Computed values

Crystal  Symmetry  System  Functional  Remark  Result
Al<sub>2</sub>SiGeO<sub>6</sub>  P31m, #157  -  HSE06 hybrid DFT  -  calculated energy gap 6.1 eV
RbLi2F3  I4/mmm  neutral Li vacancy, 30-atom cell  WC  -  cell spin magnetic moment 1 μB; maximum local spin moment 0.094 μB
ScCu<sub>2</sub>Al<sub>3</sub>  P6/mmm, #191  neutral antisite scandium on the copper sublattice, 36-atom supercell, elemental reference states  OFR2  doubtful: it includes the strain energy of another functional's geometry  formation energy 1.8 eV
Zr<sub>2</sub>VMo<sub>2</sub>Ir  Cmcm, #63  -  r2SCAN meta-GGA  -  crystal density 9.863 g/cm^3; mean nearest-neighbour distance 2.713 Å; unit cell dimension a 5.219 Å; unit cell dimension b 8.909 Å; c 8.944 Å; average bond length from V to its 6 closest atoms 2.616 Å